DFT (r2SCAN) run on Zr6PS9Te2, 2D sheet, middle pair finished: IP = 6.07 eV
DFT (PBEsol) run on LaAuO3 (P21/m), (100) surface, 11.4 Å film finished: IP = 4.23 eV
TM run on tetragonal K2MgGeSe4 (I-42m, no. 121), (001) facet, film thickness 10.0 Å finished: IP = 5.13 eV
PBEsol+D3(BJ) run on orthorhombic CsK2Br3 (Immm, no. 71), (010) facet, film thickness 6.9 Å finished: IP = 5.81 eV
LDA+U+SOC run on PuCl3 (P63/m), (0001) surface, 4.2 Å film finished: IP = 7.08 eV
HISS run on half-Heusler VRuSb, (110) facet, film thickness 8.4 Å finished: IP = 4.83 eV
DFT (LDA) run on SnZnSSe (R3m), sheet, 1 layer (remark: doubtful) finished: IP = 5.88 eV
DFT (PBEsol) run on Cd3STe2 (P3m1), (11-20) surface, 8.9 Å film finished: IP = 5.46 eV
hybrid DFT (HSE06) run on FeSeS (P21/c), (010) surface, 11.0 Å film (remark: doubtful: the k-points may have missed a band edge, or a crossing of bands) finished: IP = 5.63 eV
hybrid DFT (HSE06) run on RbTlS (P3m1), (11-20) surface, 6.4 Å film finished: IP = 4.23 eV
HSE12s run on orthorhombic MgSi2O5 (Cmcm, no. 63), (001) facet, film thickness 4.8 Å finished: IP = 8.53 eV
DFT (PBEsol) run on cubic RaF2 (Fm-3m, no. 225), (110) facet, film thickness 9.0 Å finished: IP = 6.31 eV
DFT (PBEsol) run on trigonal Ga2PSb (P3m1, no. 156), (11-20) facet, film thickness 10.2 Å finished: IP = 4.80 eV
DFT (LDA) run on tetragonal ZnSb2 (P43212, no. 96), (001) facet, film thickness 10.5 Å finished: IP = 4.61 eV
DFT (PBEsol) run on SnGe2 (C2/m), (100) surface, 6.3 Å film, hydrogen-capped finished: IP = 4.63 eV
DFT (r2SCAN) run on tetragonal RaPo3 (P4/mbm, no. 127), (100) facet, film thickness 16.5 Å finished: IP = 4.86 eV
DFT (LDA) run on Cs2TeCl4Br2 (I4/mmm), (100) surface, 11.3 Å film finished: IP = 6.49 eV
r2SCAN+D3(BJ) run on monoclinic Hf3Zr2S9Te (Cm, no. 8), 2D sheet, 2 layers thick (remark: doubtful) finished: IP = 5.49 eV
DFT (r2SCAN) run on trigonal Pb3SSe2 (P-3m1, no. 164), (11-20) facet, film thickness 6.4 Å finished: IP = 4.40 eV
rVV10 run on monoclinic SnZnS2 (Cm, no. 8), 2D sheet, 3 layers thick (remark: doubtful) finished: IP = 6.00 eV
hybrid DFT (HSE06) run on rhombohedral In2Te3 (R-3c, no. 167), (0001) facet, film thickness 6.7 Å finished: IP = 5.62 eV
DFT (r2SCAN) run on LaOAt, point defect Se_O in a sheet, substituted fraction x = 1/8 finished: IP = 6.11 eV
DFT (LDA) run on Cs2HOCl, (010) slab, slab thickness of about 9 Å, indexed in the ordered cell, Cs atoms nearest the surface replaced with K finished: IP = 4.94 eV
DFT (r2SCAN) run on rhombohedral BaVF6 (R-3, no. 148), (11-20) facet, film thickness 7.4 Å finished: IP = 6.49 eV